gold(III) oxide (space group Fdd2), (010) facet, 9.6 Å thick; r2SCAN; CBM depth below vacuum 6.3 eV